Simulation summary

crystal  space group  system  functional  remark  result
Mg₅ZnO₆  C2/m  -  DFT-r2SCAN  -  E_f -2.73 eV per atom
ScTe₂  Immm  -  DFT-r2SCAN  -  dimensionless electron–phonon coupling (EPC) strength λ 0.45; share of the total EPC constant due to the three lowest-frequency phonon branches 30 %; superconducting transition temperature 0.45 K; T_c^aniso 0.47 K; superconducting transition temperature from the McMillan formula 0.54 K; critical temperature T_c estimated with the Allen–Dynes equation 0.55 K
Mg₂SeS  P3m1  -  DFT-r2SCAN  signs depend on the cell's orientation  linear EO (Pockels) coefficient r33 -1.52 pm/V; linear EO (Pockels) coefficient r13 0.20 pm/V; linear EO (Pockels) coefficient r51 0.19 pm/V; linear EO (Pockels) coefficient r22 -0.01 pm/V
MgGe(BO₃)₂  R-3  for T = 300 K  DFT-r2SCAN  -  median mean free path (MFP) of heat-conducting phonons 41 nm; median group speed of heat-conducting phonon modes 4.6 km s⁻¹; median phonon scattering time for heat-carrying modes 8.4 ps